When C on Se's site in GeAsSe [Pnna] is calculated with DD-RSH-CAM (remark: this charge state isn't settled), the nearest-neighbour distance dNN of C (neighbour: Ge), charge -2 is 1.90 Å and the Δr(C) from the lattice site, q = -2 is 0.95 Å.